Simulation summary

| Formula | Case | Functional | Remark | Zn 2p3/2 chemical shift referenced to the substrate's own Zn 2p3/2 line [eV] | Initial-state contribution to the substrate-referenced zinc 2p3/2 binding-energy shift [eV] |
|---|---|---|---|---|---|
| hydroxylated (0001) slab of wurtzite ZnO (bridging OH: 5.6 nm⁻²) | surface Zn atom (bonded to 3 O, and to Cl of the adsorbate; 1.4 Å below the adsorbate-free surface's top heavy atom; one of 3 alike) beside reacted BCl3 (split into BCl (on O) and 2 × Cl (on Zn)), coverage 0.92 per nm² | r²SCAN ΔSCF on r²SCAN+rVV10 geometries | its lab check passed, but had no case like this; the slab has an unscreened polarization field; the slab's own field lowers the top's lines by roughly 0.2 eV against the substrate's; other products may be lower | 0.45 | 0.36 |